Computed values

Within ωB97M-V//r2SCAN+rVV10, SiH3(NMe2) adsorbed on Si(100)-(2×1), with one OH and one H on each dimer, and every OH on the same side of the row (molecular adsorbate, areal density 0.85 nm⁻²) (remark: not checked against measurements) is found to have an adsorption energy E_ads (negative = exothermic) of -0.64 eV.

scission of chemisorbed C2H5 into adsorbed CH3 and adsorbed CH2 on CsCl-type RuSi(110) with Ru/Si termination was studied in harmonic transition-state theory on r2SCAN+rVV10//rev-vdW-DF2 (remark: the same calculation in rev-vdW-DF2 missed its lab check on barriers), where its log10 kf(200 °C) in s⁻¹ equals -4.8, its log10 kf(300 °C) in s⁻¹ equals -1.8, its log10 kf(400 °C) in s⁻¹ equals 0.4 and its log10 of the reverse rate constant in s⁻¹ at 300 °C, per site at unit coverages equals 2.2.

Within HSE06, near-interface V_O in a Hf0.5Zr0.5O2/SiO2/Si(001) heterostructure (0.9 Å into the amorphous Hf0.5Zr0.5O2 from interface 3, the second interface of SiO2 with Hf0.5Zr0.5O2, at a site bonded to 1 Si + 2 Zr) (remark: one site in one model; this method missed its lab check) is found to have an isotropic 29Si hyperfine splitting constant of the atom bearing the most spin density, in the +1 charge state of -930.0 MHz.

Within r2SCAN, Hf2CoP (P21/m, #11) (r²SCAN geometry, b < a < c setting) is found to have a mean Fermi velocity vF of 3.79 ×10⁵ m/s.

Within r2SCAN, yttrium-doped wurtzite Al0.83Sc0.17N (2.08% of cation sites) (zero stress, single Al39Sc8YN48 SQS, homogeneous polarization switching via the nonpolar h-BN-like phase) (remark: the same calculation in r2SCAN+rVV10 missed its lab check; real films switch at far lower fields) is found to have an intrinsic coercive field from the maximum slope of the switching path, forward of 22.0 MV/cm and a homogeneous-switching coercive field from the path's steepest slope, backward of 22.3 MV/cm.

The etch step *PH2 + *PH → *P + PH3(g) (PH3 forming from PH2 and a neighbouring PH; once the site has reacted with 3 HF) on InP (110) surface, no adsorbates (surface area of 1.47 nm² per cell) was studied in r2SCAN+rVV10 (remark: the saddle covers only a later part of the step), where its interatomic P-H distance in the activated complex (bond made by the reaction) equals 1.80 Å, its r(P-H) at the TS, bond broken equals 1.68 Å, its P-In distance at the transition state, a bond that the reaction breaks, shorter of two equals 2.55 Å, its P–In distance at the saddle point, longer of two bonds broken by the reaction equals 4.43 Å and its lower bound on the imaginary frequency of the transition state equals 733 1/cm.

Within HISS, the C–vacancy pair in diamond-cubic germanium (spin-polarized, total moment 0 μB at charge state 0 and 1 μB at charge state -1) (remark: the spin is unsure; may be a broken-symmetry spin state; from an extrapolated curve; such barriers missed their lab check, and real ones can be far lower) is found to have an Eb,p (classical, CC diagram, q = -1 before capture) of 0.07 eV.

Within r2SCAN, an O atom (bonded to 4 In; 3.72 Å from the defect) at interstitial H (charge -1; as H on metal; nearest metals In at 1.8 Å, In at 1.9 Å, Zn at 2.9 Å, In at 3.0 Å and Zn at 3.4 Å) in amorphous indium zinc oxide with an atomic In:Zn ratio of 2:1 (remark: such values missed their lab check; a learned potential made the glass; usually not the lowest form at this charge) is found to have a NQCC C_Q for ¹⁷O of -2.54 MHz and a ηQ of 0.46.

the oxidative addition Co(CO)2(NO)(g) + CH3OH(g) → CoH(CH3O)(CO)2(NO)(g) was studied in PBE0-D3(BJ)//ωB97X-D3(BJ) (remark: the same calculation in ωB97M-V missed its lab check on activation energies; spin-contaminated), where its enthalpic barrier at 298 K from infinitely separated reactants along the singlet reaction path equals 135.7 kJ mol⁻¹.

Within r2SCAN, zinc-blende Al0.67Sc0.33N co-doped with 8.33% Ca on the cation sublattice and 8.33% O on the anion sublattice (relaxed lattice parameters and positions (zero stress), one Al28Sc16Ca4N44O4 SQS, no configurational averaging) (remark: not checked against measurements) is found to have an energy relative to the wurtzite phase of 138.3 meV per formula unit.

the aqueous oxidation of the Si-Si bond of Si(AsH2)(SiH3)(OH)-SiH3 (a cluster model of silicon with arsenic) by HO2⁻ (3 additional explicit water molecules, 1 M etchant, stepwise oxidation) was studied in ωB97M-V/SMD//B3LYP-D4 (remark: this method missed its lab check), where its overall free-energy barrier ΔG‡ (25 °C, largest climb from the reactants or any earlier minimum) equals 30.9 kJ mol⁻¹, its log10(k_Eyring/s⁻¹) per bond at 25 °C with 1 mol/L etchant equals 7.4 and its log_10 of the per-bond second-order Eyring rate constant (M⁻¹ s⁻¹) at 25 °C in the dilute limit equals 9.5.

An O atom (in C2H5Cl2HfO2; bonded to H, C and Hf) of the adsorbed product of the step O-HfCl3* + glycol → O-HfCl2(OCH2CH2OH)* + HCl (earlier: HfCl4 binds at O-H and loses Cl as HCl) on α-cristobalite SiO2(101) surface with 4.9 single silanol groups per nm² (at a coverage of 0.61/nm²) was studied in r2SCAN+rVV10 (remark: the product may have lower forms), where its bond length d(O-H) equals 0.96 Å, its bond length d(O-C) equals 1.45 Å, its bond length d(O-Hf) equals 2.32 Å and its height along the surface normal, measured from the adsorbate-free slab's topmost heavy atom equals 2.8 Å.

Within r2SCAN on r2SCAN+rVV10 geometries, a Mo atom (in Cl2HMoO; bonded to O, H and 2 Cl, and to Ge of the surface) of reacted MoO2Cl2 (split into Cl2HMoO (with H from the slab, on Ge) and O (on Si)) on Si0.5Ge0.5(100)-(2×1):H with one H per dimer atom (at a coverage of 0.82/nm²) (remark: one random arrangement of the alloy; other products may be lower; less sure, as electrons probably drifted into a level that the hole pulls down) is found to have a Bader atomic charge q(Mo) in the core-hole final state, hole charge counted of 1.46 e and a gain in QTAIM electron population of the adsorbate due to the core hole (exaggerates the charge transfer) of 0.72.

Within r2SCAN+rVV10, the reaction Mo(NtBu)2(NMe2)2 → C12H29MoN4* + H* (by C-H scission; Mo(NtBu)2(NMe2)2 = bis(tert-butylimido)bis(dimethylamido)molybdenum) on bare (111) face of copper (A = 1.48 nm² per cell) (remark: this method missed its lab check on barriers) is found to have a reaction barrier from the adsorbed state of 1.13 eV and a TS energy relative to separated reactants of -0.83 eV.

Within PBEsol (partly with r2SCAN force constants) + T-matrix and Boltzmann transport, Ni on Mg's site in MgO (Fm-3m) (charge +2, no free-carrier scattering, 1e20 defects/cm³) (remark: the same calculation in r2SCAN missed its lab check on dopants that give free carriers; the defect's scattering is probably a little low) is found to have a κ_lat(200 K) of 65.8 W m-1 K-1, a κ_lat(400 K) of 33.0 W m-1 K-1 and a κ_lat(600 K) of 21.6 W m-1 K-1.

An O atom (bonded to 2 In and 2 Ga at 1.91 to 2.43 Å) in amorphous phase of InGaZnO4 (3 K/ps quench) (non-defective cell, melt-quench realization 4) was studied in HSE06 on r2SCAN geometries (remark: such values missed their lab check; a learned potential made the glass; the sign means little, as η is near 1), where its NQCC C_Q for ¹⁷O equals 2.71 MHz.

Within optB88-vdW//rev-vdW-DF2, the reaction SiHN(CH3)2* → SiN(CH3)2* + H* on Si-terminated tetragonal MoSi2(112) (remark: not checked against measurements; the surface itself rearranges) is found to have a surface reaction energy ΔE, each adsorbate in its own cell of -0.01 eV.

CH2CH* → CH2C* + H* on the Si-terminated Mo3Si(110) surface was studied in rev-vdW-DF2, where its carbon-hydrogen distance in the activated complex (bond being broken) equals 1.73 Å, its ν_imag of the transition state (magnitude, slab frozen) equals 692 1/cm, its net adsorbate charge at the transition state from Bader analysis equals -1.29 e and its zero-point energy contribution to the forward activation barrier equals -0.16 eV.

NH3 adsorbed on TiN(111) terminated by a complete F layer on the sites of the next N layer (molecular adsorbate, areal density 1.08 nm⁻²) was studied in vdW-DF2 (remark: not checked against measurements; an idealized termination), where its adsorption energy E_ads (negative = exothermic) equals -0.15 eV.

An In atom (bonded to 5 O; to 6 O without the defect; 2.28 Å from the defect) at an O vacancy (charge +2; the missing O was bonded to 3 In; nearest metals In at 2.3 Å, In at 2.5 Å, In at 2.6 Å, In at 2.6 Å and Ga at 3.5 Å) in amorphous indium gallium oxide with an atomic In:Ga ratio of 3:1 was studied in r2SCAN (remark: such values missed their lab check, which had only other elements; a learned potential made the glass), where its nuclear quadrupole interaction constant C_Q(¹¹⁵In) equals -194 MHz and its ηQ equals 0.79.

Tricarbonyl(cycloheptatriene)molybdenum adsorbed on a full inhibitor layer of aniline (bound by aniline + OH* → C6H6N* + H2O; 4.5 per nm²) on amorphous Al2O3 with 7.2 OH per nm² (1.11 nm² cell, gas at 10 Pa) was studied in transition-state theory on optB88-vdW//r2SCAN+rVV10 (remark: not checked against measurements; one patch of a glass that a learned potential made; the slab has a lower form; with estimated vibrations), where its log10(equilibrium coverage) of the molecularly adsorbed species at 250 °C, as a fraction of sites and with reactions neglected equals -7.8.

Within transition-state theory with Eckart tunneling on ωB97M-V//ωB97X-D3(BJ), the gas-phase reaction CoCp2 + Si(NH2)4 → Co(NHSi(NH2)3)Cp + CpH (second reactant: a molecular model of an amino group; surface modeled: silicon nitride) (remark: not checked against measurements; another of the model's groups binds in the highest saddle, which may lie too low; needs a change of spin, so may be far slower) is found to have a log10 of the high-pressure-limit rate constant (cm³ molecule⁻¹ s⁻¹) at 100 °C on the quartet surface of -26.4, a log10 of the high-pressure-limit rate constant (cm³ molecule⁻¹ s⁻¹) at 200 °C on the quartet surface of -23.8, a log10 of the high-pressure-limit rate constant (cm³ molecule⁻¹ s⁻¹) at 300 °C on the quartet surface of -22.2 and a log10 of the high-pressure-limit rate constant (cm³ molecule⁻¹ s⁻¹) at 400 °C on the quartet surface of -20.9.

the iodine–hafnium neutral-atom pair in isolation (lowest-energy state found, with respect to the isolated atoms) was studied in scalar-relativistic ωB97M-V (remark: not checked against measurements), where its interatomic potential at 0.4 Å equals 8293.0 eV, its interatomic potential at 0.45 Å equals 5711.9 eV, its interatomic potential at 0.5 Å equals 4064.1 eV, its interatomic potential at 0.6 Å equals 2211.3 eV, its interatomic potential at 0.7 Å equals 1263.4 eV and its interatomic potential at 0.8 Å equals 747.0 eV.

Within r2SCAN+rVV10, a Pca2_1 HfO2 (011) slab in vacuum (8 cation layers) ([001] polar axis, 1×2 in-plane cell, 3 F⁻ per 74 Å² cell added to the positive side, each paired with one F replacing O on the negative side) (remark: not checked against measurements) is found to have a bulk energy of the parent phase with respect to monoclinic P21/c bulk of 44.8 meV per cation.

Within ωB97X-D3(BJ), gaseous Co(tBu-dad)⁺ (triplet, cation of: (1,4-di-tert-butyl-1,4-diazabutadiene)cobalt) is found to have a vibrational zero-point energy of 7.932 eV.

the O vacancy in TiN(001)/a-Ta2O5/TiN(001) (interface 1, a-Ta2O5 side, 9.0 Å from the electrode's surface plane, site bonded to 3 Ta, 8.6×10¹³ /cm²) was studied in LAK (remark: one site in one model; only metastable here), where its Bader electron transfer from the defect to the electrode equals -0.04.

Within PBE0-D3(BJ)/SMD//B3LYP-D4, the aqueous cleavage of the Si-H bond of Si(AsH2)(SiH3)(OH)-H (a cluster model of silicon with arsenic) by water (3 additional explicit water molecules, pure water, associative mechanism) (remark: this method missed its lab check; the change with temperature is unreliable) is found to have a log10 of the Eyring rate constant per bond (s⁻¹) in pure water at 80 °C of -1.8 and a log10 of the Eyring rate constant per bond (s⁻¹) in pure water at 160 °C of -0.9.

Within r2SCAN+rVV10, a single Cu adatom on the W(110) surface alloy with 25 at.% Pt in the outermost layer (remark: not checked against measurements; the added element's arrangement is assumed) is found to have a lowest-barrier direction's hop activation energy of 0.401 eV and a surface exchange barrier of 0.678 eV.

the aqueous cleavage of the Si-N bond of Si(NH2)2(OH)-NHSiH3 (a cluster model of silicon nitride) by F⁻ (3 further explicit waters, etchant at 1 mol/L, associative path) was studied in PBE0-D3(BJ)/SMD//B3LYP-D4 (remark: this method missed its lab check), where its G(product complex) − G(separated reactants) at 25 °C equals 11.4 kJ mol⁻¹.

Al(CH3)2ClI adsorbed on the (110) facet of Al3Ti with Al as the terminating layer was studied in r2SCAN+rVV10//rev-vdW-DF2 (remark: the same calculation in rev-vdW-DF2 missed its lab check), where its formation energy relative to Al(s), CH4(g), HCl(g), HI(g) and H2(g) equals -2.47 eV.

Within HSE06 on r2SCAN geometries, an O atom (neighbours Zn at 1.96 Å (which has 4 O), In at 2.12 Å (5 O), In at 2.13 Å (5 O), In at 2.23 Å (5 O); 3.53 Å from the defect) at an O vacancy (charge +2; the missing O was bonded to 4 In; nearest metals In at 1.8 Å, In at 2.3 Å, In at 2.7 Å, In at 2.7 Å and In at 3.4 Å) in amorphous indium zinc oxide with an atomic In:Zn ratio of 1:1 (remark: such values missed their lab check; a learned potential made the glass; the structure isn't a minimum in HSE06; includes a lasting rearrangement of the glass) is found to have a NQCC C_Q for ¹⁷O of -2.00 MHz and a ηQ of 0.47.

Within optB88-vdW//rev-vdW-DF2, AlHCl* → AlH* + Cl* on the Al-terminated θ-CuAl2(001) surface (remark: the same calculation in rev-vdW-DF2 missed its lab check) is found to have a forward barrier Ea,fwd, referenced to the adsorbed reactant of 0.47 eV.